We ran MEAM (force field) on MnFe6Co in P4/mmm (P4/mmm order with 100% unlike pairs) and found that its configurational energy relative to the ordered P4/mmm structure containing 0% unlike pairs is 8.791 meV per atom.